GGA-PBEsol run on GaAl6P3As4 (R3m, no. 160) finished: enthalpy of formation = -0.47 eV atom⁻¹
PET-MAD-S 1.6 (machine-learned potential) run on Al3B2P5 (R3m, no. 160) finished: lowest zone-center optical phonon frequency (negative if imaginary) = 82.66 1/cm, orientation-averaged phonon thermal conductivity at 300 K = 41.72 W/(m K), lattice thermal conductivity perpendicular to the c axis at 300 K = 45.03 W/(m K), isotopically pure lattice thermal conductivity κ_pure at 300 K, averaged over x, y and z = 42.05 W/(m K)
PET-OMat-S (machine-learned potential) run on AlNiPtCo2Si (I212121, no. 24) finished: average volume per atom = 13.7 A^3/atom
GGA-PBEsol run on SnAgSb (F-43m, no. 216), under uniaxial strain of +1.5% in the [001] direction finished: average volume per atom = 25.5 A^3/atom